Relaxed structures from a DFT study of the Te vacancy at the Cd core of the 30° Shockley partial in CdTe (F-43m)

They can include metastable forms and reference structures, such as a clean host or a free molecule. Learned potentials proposed many of the starting structures, and made any amorphous part.

The defect in the dipole's cell (Cd288Te287), relaxed in r2SCAN:
575
Lattice="24.8616 -22.7179 1.0841 23.4425 22.7179 -1.3517 0 0 18.5481" pbc="T T T"
Cd 33.178 11.92 -0.695
Cd 30.512 8.143 -0.599
Te 30.511 10.946 -0.572
Te 27.888 7.094 -0.471
Cd 22.476 8.002 -0.46
Te 22.479 10.843 -0.485
Cd 17.084 11.756 -0.548
Cd 25.148 11.813 -0.496
Te 17.125 14.615 -0.532
Te 25.176 14.645 -0.454
Cd 19.814 15.556 -0.458
Cd 27.85 15.622 -0.504
Te 19.883 18.404 -0.358
Te 27.901 18.451 -0.409
Cd 22.574 19.376 -0.352
Cd 17.447 0.376 -0.057
Te 20.354 -4.254 0.124
Cd 31.116 -3.387 0.093
Cd 23.011 -3.319 0.051
Te 36.641 -4.22 0.185
Te 17.768 -8.034 0.345
Cd 36.614 -7.107 0.316
Cd 15.048 -3.241 0.346
Cd 12.425 -7.059 0.611
Cd 39.355 -3.398 0.644
Te 9.737 -7.996 0.726
Te 12.402 -4.268 0.692
Cd 7.136 -3.269 0.855
Te 47.599 -0.498 0.878
Te 39.643 -0.528 1.024
Te 7.246 -0.44 0.971
Cd 44.95 0.467 0.958
Cd 4.613 0.51 1.103
Te 4.872 3.342 1.338
Cd 7.594 4.259 1.342
Cd 40.012 4.354 1.321
Cd 31.624 4.57 1.252
Te 7.654 7.112 1.443
Te 39.914 7.166 1.422
Te 37.275 3.48 1.493
Cd 34.572 8.208 1.505
Te 13.116 3.181 1.614
Cd 10.371 7.981 1.552
Te 34.529 10.999 1.62
Cd 13.071 11.782 1.639
Cd 37.292 0.712 1.694
Te 15.759 7.034 1.731
Cd 15.772 4.169 1.778
Te 31.896 7.251 1.757
Cd 18.435 7.974 1.817
Cd 26.498 8.054 1.822
Te 18.443 10.828 1.776
Te 26.5 10.879 1.826
Cd 21.119 11.778 1.829
Cd 29.163 11.854 1.77
Te 29.181 14.676 1.813
Te 21.262 3.296 1.93
Te 23.849 7.078 1.868
Te 21.157 14.622 1.86
Cd 23.834 15.588 1.867
Cd 26.58 19.408 1.916
Cd 13.592 0.311 1.984
Cd 29.475 0.436 2.036
Te 29.293 3.29 1.965
Cd 23.917 4.242 1.958
Te 23.899 18.425 1.958
Te 34.858 -0.54 2.057
Te 26.836 -0.492 2.155
Cd 21.505 0.469 2.165
Te 18.872 -0.488 2.256
Te 24.374 -4.261 2.376
Cd 27.04 -3.334 2.356
Te 21.702 -19.419 2.55
Cd 24.389 -18.447 2.464
Te 24.465 -15.608 2.539
Cd 27.154 -14.659 2.507
Te 27.176 -11.814 2.527
Cd 29.865 -10.888 2.541
Te 21.78 -8.033 2.543
Te 29.855 -8.034 2.493
Cd 24.451 -7.098 2.481
Te 32.498 -4.251 2.452
Cd 35.228 -3.441 2.489
Cd 19.009 -3.31 2.451
Cd 19.168 -14.627 2.635
Te 35.246 -11.869 2.618
Cd 21.822 -10.863 2.57
Cd 32.546 -7.128 2.558
Te 16.372 -4.282 2.63
Te 19.143 -11.806 2.668
Te 37.951 -8.064 2.653
Cd 16.43 -7.089 2.673
Cd 13.79 -10.828 2.841
Te 13.758 -8.023 2.914
Cd 40.646 -7.158 2.871
Te 40.696 -4.298 2.972
Cd 43.406 -3.37 3.046
Cd 11.125 -3.27 3.04
Cd 8.409 -7.057 3.06
Te 8.441 -4.244 3.156
Te 11.191 -0.468 3.333
Te 43.613 -0.524 3.262
Cd 8.582 0.544 3.272
Te 3.278 -0.47 3.408
Cd 40.997 0.487 3.405
Cd 0.63 0.482 3.469
Te 41.136 3.318 3.676
Te 8.949 3.352 3.668
Cd 38.62 8.17 3.759
Cd 11.718 4.18 3.864
Cd 36.512 4.716 3.86
Te 11.699 7.047 3.895
Te 35.859 7.365 3.888
Cd 14.395 7.953 4.046
Te 14.407 10.825 3.974
Cd 33.181 11.896 3.965
Te 17.208 3.278 4.14
Te 19.813 7.065 4.149
Cd 30.472 8.09 4.109
Te 30.52 10.903 4.084
Cd 17.089 11.759 4.092
Te 17.128 14.614 4.103
Cd 27.844 15.629 4.137
Cd 19.871 4.22 4.237
Te 27.844 7.118 4.17
Cd 22.481 8.013 4.186
Te 22.475 10.851 4.153
Cd 25.144 11.815 4.15
Te 25.172 14.648 4.183
Cd 19.815 15.559 4.18
Te 27.897 18.456 4.225
Te 25.303 3.293 4.286
Cd 27.92 4.314 4.269
Te 19.884 18.403 4.274
Cd 22.571 19.374 4.284
Te 30.705 -0.519 4.445
Cd 33.432 -0.358 4.449
Te 14.903 -0.504 4.495
Te 22.869 -0.485 4.493
Cd 25.513 0.461 4.486
Cd 17.521 0.469 4.577
Cd 28.402 -18.442 4.745
Te 28.378 -4.293 4.696
Cd 23.022 -3.318 4.695
Te 25.706 -19.402 4.774
Te 28.485 -15.598 4.823
Cd 25.822 -10.889 4.844
Te 25.792 -8.049 4.805
Cd 28.473 -7.142 4.806
Te 20.368 -4.262 4.769
Te 36.648 -4.222 4.849
Cd 31.045 -3.396 4.755
Cd 20.384 -18.451 4.875
Te 20.453 -15.619 4.945
Cd 23.135 -14.662 4.861
Cd 31.187 -14.675 4.85
Te 23.141 -11.826 4.888
Te 31.213 -11.821 4.861
Cd 33.916 -10.923 4.938
Te 33.923 -8.054 4.876
Cd 20.44 -7.086 4.868
Cd 15.029 -3.278 4.948
Cd 17.827 -10.849 5.001
Te 17.775 -8.037 4.988
Cd 36.612 -7.096 4.957
Te 15.132 -11.751 5.157
Cd 12.423 -7.075 5.253
Cd 39.361 -3.286 5.288
Te 9.736 -8.014 5.37
Te 12.396 -4.273 5.354
Cd 7.136 -3.274 5.485
Te 47.608 -0.502 5.511
Te 39.5 -0.461 5.622
Te 7.253 -0.443 5.595
Cd 44.96 0.459 5.584
Cd 4.615 0.508 5.733
Cd 12.496 0.306 5.831
Te 4.88 3.339 5.972
Cd 7.606 4.253 6
Cd 39.784 4.279 6.025
Te 39.888 7.115 6.047
Te 7.657 7.106 6.089
Te 13.033 3.17 6.183
Te 37.077 3.385 6.171
Cd 10.379 7.961 6.235
Cd 34.566 8.161 6.322
Te 34.526 10.962 6.275
Cd 13.064 11.793 6.279
Cd 15.741 4.073 6.437
Te 15.736 6.968 6.373
Te 31.906 7.133 6.393
Te 18.434 10.805 6.413
Cd 29.162 11.85 6.41
Te 29.176 14.671 6.446
Te 23.851 7.077 6.509
Cd 18.403 7.946 6.458
Cd 26.501 8.049 6.521
Te 26.499 10.875 6.467
Cd 21.107 11.768 6.471
Te 21.151 14.615 6.498
Cd 23.827 15.586 6.506
Te 21.268 3.293 6.568
Te 29.246 3.25 6.587
Cd 23.923 4.241 6.597
Te 23.895 18.424 6.597
Cd 26.577 19.406 6.555
Te 34.822 -0.626 6.769
Te 26.852 -0.505 6.819
Cd 21.512 0.464 6.8
Te 18.879 -0.484 6.886
Cd 29.509 0.41 6.872
Te 24.367 -4.271 7.023
Cd 27.034 -3.347 7.019
Cd 24.374 -18.454 7.094
Cd 27.144 -14.669 7.141
Te 29.834 -8.059 7.13
Cd 24.445 -7.109 7.126
Te 32.47 -4.307 7.065
Cd 35.187 -3.43 7.147
Cd 18.991 -3.311 7.073
Cd 31.653 4.473 7.12
Te 21.693 -19.426 7.174
Te 24.457 -15.616 7.172
Te 27.164 -11.826 7.162
Cd 21.809 -10.878 7.214
Cd 29.853 -10.907 7.176
Te 21.774 -8.046 7.187
Cd 32.524 -7.161 7.179
Cd 37.353 0.673 7.197
Cd 19.134 -14.658 7.273
Te 35.247 -11.882 7.269
Te 19.133 -11.832 7.312
Te 37.947 -8.057 7.295
Cd 16.424 -7.08 7.306
Te 16.356 -4.276 7.261
Cd 13.779 -10.836 7.498
Cd 40.644 -7.152 7.5
Te 13.755 -8.03 7.557
Te 40.711 -4.3 7.582
Cd 8.404 -7.063 7.701
Cd 43.415 -3.36 7.681
Cd 11.084 -3.21 7.671
Te 8.424 -4.251 7.793
Te 43.634 -0.524 7.887
Cd 8.647 0.436 7.909
Te 3.28 -0.472 8.04
Cd 40.95 0.344 7.981
Cd 0.63 0.481 8.105
Te 11.236 -0.481 8.161
Te 41.118 3.226 8.265
Te 8.929 3.288 8.315
Cd 38.614 8.122 8.383
Cd 11.7 4.037 8.523
Te 11.707 6.951 8.548
Cd 35.992 4.442 8.585
Te 35.913 7.237 8.587
Te 14.4 10.812 8.605
Cd 33.182 11.894 8.612
Cd 14.376 7.94 8.669
Cd 30.537 8.094 8.746
Te 30.519 10.904 8.718
Cd 17.083 11.753 8.724
Te 17.124 14.608 8.734
Te 17.197 3.226 8.786
Te 33.4 3.23 8.85
Te 19.807 7.051 8.781
Te 27.893 7.077 8.806
Cd 22.474 8.002 8.824
Te 22.475 10.843 8.788
Cd 25.143 11.813 8.79
Te 25.17 14.647 8.819
Cd 19.808 15.558 8.816
Cd 27.844 15.624 8.774
Te 25.274 3.283 8.933
Cd 19.846 4.202 8.866
Cd 27.907 4.242 8.933
Te 19.88 18.403 8.915
Te 27.896 18.452 8.863
Cd 22.566 19.378 8.922
Te 14.863 -0.558 8.96
Te 22.854 -0.492 9.136
Cd 33.528 0.328 9.122
Cd 25.499 0.451 9.131
Te 30.86 -0.54 9.161
Cd 17.445 0.373 9.215
Te 28.411 -4.283 9.337
Cd 23.007 -3.324 9.336
Te 25.704 -19.402 9.402
Cd 28.4 -18.444 9.374
Te 25.799 -8.049 9.445
Cd 28.479 -7.129 9.445
Te 20.35 -4.259 9.402
Cd 31.097 -3.39 9.377
Cd 20.334 -18.48 9.486
Te 28.482 -15.599 9.456
Cd 23.126 -14.673 9.494
Cd 31.179 -14.667 9.484
Te 23.143 -11.835 9.526
Te 31.212 -11.815 9.498
Cd 25.822 -10.89 9.483
Te 33.923 -8.037 9.507
Cd 20.428 -7.084 9.505
Te 36.663 -4.209 9.485
Te 20.447 -15.641 9.574
Cd 17.808 -10.856 9.634
Cd 33.911 -10.9 9.57
Te 17.765 -8.04 9.621
Cd 36.613 -7.077 9.6
Cd 15.046 -3.245 9.622
Te 15.125 -11.785 9.795
Cd 12.42 -7.066 9.894
Cd 39.396 -3.354 9.919
Cd 37.302 0.754 9.875
Te 9.737 -8.017 10.007
Te 12.399 -4.273 9.969
Cd 7.132 -3.271 10.128
Te 47.605 -0.498 10.151
Te 7.236 -0.441 10.242
Cd 44.95 0.456 10.222
Te 39.781 -0.576 10.403
Cd 4.601 0.509 10.371
Te 4.869 3.34 10.608
Cd 7.591 4.259 10.615
Cd 39.906 4.332 10.59
Te 7.651 7.111 10.718
Te 39.937 7.153 10.68
Cd 10.369 7.98 10.827
Te 13.115 3.179 10.889
Te 37.253 3.446 10.891
Cd 34.529 8.145 10.903
Te 34.529 10.953 10.914
Cd 13.068 11.784 10.915
Te 15.759 7.031 11.006
Te 31.903 7.085 11.028
Te 18.442 10.825 11.049
Cd 29.165 11.845 11.046
Cd 15.772 4.166 11.052
Cd 31.992 4.247 11.119
Te 23.859 7.077 11.142
Cd 18.434 7.971 11.093
Cd 26.522 8.033 11.122
Te 26.502 10.865 11.098
Cd 21.117 11.777 11.104
Te 21.154 14.621 11.133
Te 29.179 14.669 11.082
Cd 23.831 15.589 11.142
Te 21.256 3.295 11.205
Te 29.332 3.296 11.218
Cd 23.911 4.241 11.244
Te 23.896 18.426 11.231
Cd 26.576 19.413 11.188
Cd 13.589 0.308 11.256
Te 35.067 -0.414 11.405
Cd 21.498 0.467 11.44
Cd 29.5 0.464 11.442
Te 18.866 -0.492 11.529
Te 26.859 -0.499 11.454
Cd 27.048 -3.336 11.645
Cd 24.373 -18.452 11.72
Te 24.379 -4.263 11.656
Te 32.526 -4.255 11.7
Cd 19.005 -3.315 11.727
Cd 35.197 -3.244 11.708
Te 21.69 -19.424 11.786
Te 24.464 -15.612 11.804
Cd 27.151 -14.66 11.777
Te 27.177 -11.815 11.799
Cd 21.822 -10.864 11.846
Cd 29.865 -10.883 11.812
Te 21.782 -8.035 11.819
Te 29.863 -8.031 11.765
Cd 24.452 -7.099 11.76
Cd 32.555 -7.116 11.816
Cd 19.173 -14.631 11.902
Te 35.244 -11.87 11.894
Te 19.147 -11.809 11.943
Te 37.951 -8.065 11.93
Cd 16.423 -7.098 11.949
Te 16.369 -4.29 11.905
Cd 13.777 -10.849 12.126
Cd 40.655 -7.187 12.149
Te 13.754 -8.04 12.191
Te 40.722 -4.338 12.245
Cd 8.406 -7.06 12.333
Cd 43.414 -3.372 12.327
Cd 11.122 -3.271 12.314
Te 8.437 -4.246 12.427
Cd 8.578 0.545 12.541
Te 11.186 -0.468 12.604
Te 43.695 -0.536 12.574
Te 3.276 -0.467 12.683
Cd 0.626 0.485 12.744
Cd 41.087 0.497 12.657
Te 41.198 3.321 12.903
Te 8.946 3.352 12.941
Cd 38.6 8.113 12.995
Cd 11.716 4.18 13.138
Cd 35.902 4.421 13.15
Te 11.697 7.047 13.17
Te 35.904 7.223 13.194
Te 14.408 10.822 13.247
Cd 33.175 11.897 13.233
Cd 14.394 7.95 13.321
Cd 30.545 8.059 13.341
Te 30.523 10.884 13.346
Te 17.206 3.278 13.415
Te 33.324 3.307 13.44
Te 19.816 7.066 13.423
Te 27.889 7.09 13.438
Te 22.476 10.85 13.425
Cd 17.093 11.748 13.371
Cd 25.147 11.809 13.418
Te 17.135 14.602 13.388
Cd 27.842 15.632 13.402
Cd 19.869 4.221 13.512
Cd 27.959 4.26 13.52
Cd 22.486 8.01 13.456
Te 25.172 14.644 13.454
Cd 19.82 15.551 13.459
Te 27.896 18.459 13.495
Cd 33.541 0.47 13.613
Te 25.309 3.297 13.558
Te 19.893 18.397 13.556
Cd 22.581 19.371 13.564
Te 30.901 -0.502 13.739
Te 14.9 -0.506 13.767
Te 22.861 -0.487 13.766
Cd 17.517 0.469 13.849
Cd 25.502 0.466 13.752
Te 25.704 -19.397 14.033
Cd 28.4 -18.439 14.013
Te 20.368 -4.264 14.044
Te 28.434 -4.261 13.969
Cd 23.022 -3.318 13.969
Cd 31.115 -3.347 13.989
Cd 20.432 -18.444 14.129
Te 28.486 -15.594 14.094
Cd 23.157 -14.65 14.132
Cd 31.187 -14.668 14.123
Te 31.215 -11.814 14.134
Cd 25.837 -10.873 14.117
Te 25.814 -8.032 14.079
Te 33.925 -8.043 14.144
Cd 20.435 -7.089 14.14
Cd 28.494 -7.108 14.075
Te 36.624 -4.192 14.077
Te 20.48 -15.61 14.211
Te 23.158 -11.814 14.161
Cd 33.918 -10.913 14.212
Cd 36.607 -7.071 14.218
Cd 15.026 -3.28 14.22
Cd 17.81 -10.862 14.269
Te 17.772 -8.046 14.261
Te 15.128 -11.792 14.427
Cd 12.422 -7.078 14.525
Cd 39.336 -3.401 14.537
Te 9.735 -8.013 14.642
Te 12.394 -4.275 14.627
Cd 7.134 -3.27 14.754
Te 47.637 -0.506 14.807
Te 39.639 -0.532 14.923
Te 7.253 -0.44 14.868
Cd 44.999 0.465 14.896
Cd 4.615 0.513 15.006
Cd 12.493 0.307 15.101
Te 4.876 3.344 15.244
Cd 39.982 4.37 15.229
Cd 7.604 4.256 15.272
Te 39.937 7.177 15.309
Cd 37.26 0.745 15.414
Te 7.657 7.11 15.362
Te 13.032 3.171 15.457
Te 37.269 3.505 15.48
Cd 10.379 7.966 15.509
Cd 34.529 8.165 15.485
Te 34.531 10.967 15.541
Cd 13.066 11.795 15.548
Te 15.737 6.967 15.647
Cd 29.159 11.857 15.649
Cd 15.74 4.073 15.712
Cd 31.934 4.303 15.678
Te 31.897 7.128 15.675
Cd 18.404 7.944 15.732
Cd 26.522 8.037 15.75
Te 18.438 10.803 15.694
Te 26.502 10.868 15.734
Cd 21.112 11.764 15.744
Te 29.175 14.678 15.711
Te 21.271 3.298 15.842
Te 23.861 7.082 15.778
Te 21.157 14.61 15.776
Cd 23.834 15.582 15.779
Cd 26.585 19.405 15.83
Te 29.31 3.305 15.861
Cd 23.927 4.246 15.857
Te 23.903 18.42 15.875
Te 34.876 -0.507 16.017
Cd 29.511 0.472 16.006
Te 26.869 -0.491 16.075
Cd 21.503 0.469 16.066
Te 18.873 -0.482 16.159
Te 24.389 -4.256 16.293
Te 32.511 -4.261 16.332
Cd 18.99 -3.309 16.344
Cd 27.058 -3.329 16.273
Te 21.73 -19.418 16.441
Cd 24.41 -18.442 16.367
Te 24.473 -15.603 16.448
Cd 27.159 -14.653 16.416
Te 27.18 -11.809 16.436
Cd 29.867 -10.881 16.447
Te 29.859 -8.029 16.401
Cd 24.459 -7.093 16.394
Cd 32.551 -7.125 16.447
Cd 35.212 -3.374 16.372
Cd 19.187 -14.623 16.534
Te 35.247 -11.875 16.544
Cd 21.828 -10.857 16.483
Te 21.787 -8.028 16.459
Te 16.356 -4.275 16.534
Te 19.151 -11.803 16.582
Te 37.949 -8.051 16.554
Cd 16.425 -7.078 16.574
Cd 13.783 -10.841 16.75
Te 13.758 -8.034 16.827
Cd 40.649 -7.161 16.778
Te 40.708 -4.298 16.864
Cd 11.085 -3.207 16.942
Cd 8.401 -7.053 16.965
Cd 43.422 -3.372 16.955
Te 8.424 -4.243 17.063
Te 43.612 -0.523 17.181
Cd 8.649 0.438 17.181
Cd 40.992 0.493 17.243
Te 3.295 -0.473 17.321
Te 11.238 -0.477 17.433
Cd 0.651 0.486 17.396
Te 41.208 3.311 17.534
Te 8.928 3.291 17.588
Cd 38.639 8.132 17.643
Cd 11.7 4.039 17.795
Cd 35.883 4.462 17.755
Te 11.708 6.954 17.82
Te 35.925 7.243 17.783
Cd 14.377 7.943 17.941
Te 14.402 10.816 17.875
Te 33.321 3.307 18.014
Te 17.199 3.229 18.061
Cd 19.848 4.203 18.139
Te 19.81 7.052 18.055
Te 14.865 -0.553 18.236
Te 25.287 3.294 18.196
Cd 27.918 4.261 18.155
Te 30.86 -0.535 18.338
Cd 33.462 0.471 18.283
Te 22.85 -0.487 18.401
Cd 25.491 0.461 18.366
Te 28.427 -4.265 18.606
Te 25.712 -19.396 18.687
Cd 28.408 -18.438 18.652
Te 28.486 -15.593 18.733
Te 25.811 -8.034 18.716
Cd 28.49 -7.115 18.715
Cd 20.454 -18.44 18.769
Cd 23.15 -14.652 18.772
Cd 31.182 -14.662 18.758
Te 23.156 -11.817 18.798
Te 31.213 -11.808 18.771
Cd 25.837 -10.876 18.756
Cd 33.911 -10.895 18.845
Te 33.916 -8.026 18.787
Cd 20.431 -7.078 18.776
Te 20.467 -15.609 18.855
Cd 17.812 -10.849 18.904
Te 15.127 -11.779 19.062
